According to r2SCAN with semicore states, an O atom (bonded to 2 In and 1 Ga at 1.86 to 2.20 Å) in amorphous indium gallium oxide with an atomic In:Ga ratio of 1:1 (defect-free, quenched sample 7) (remark: such values missed their lab check; a learned potential made the glass) has a ¹⁷O quadrupole coupling C_Q (eQV_zz/h) of 5.39 MHz. According to r2SCAN molecular dynamics, one impact of a neutral 50 eV Ne atom on HfO$_2$($\bar{1}$11) (monoclinic, clean surface) (incident along the normal, on a line that passes 0.80 Å from O 1.2 Å below the top and 1.59 Å from Hf 1.2 Å below the top, slab at 0 K, depths below the host's highest atom, negative above it) (remark: one trajectory, not a mean) has a depth of the projectile at t = 0.6 fs of -2.42 Å, a depth of the projectile at t = 3.6 fs of -1.77 Å, a depth of the projectile at t = 6.5 fs of -1.12 Å, a depth of the projectile at t = 9.5 fs of -0.47 Å, a depth of the projectile at t = 12.7 fs of 0.17 Å and a depth of the projectile at t = 14.1 fs of 0.42 Å.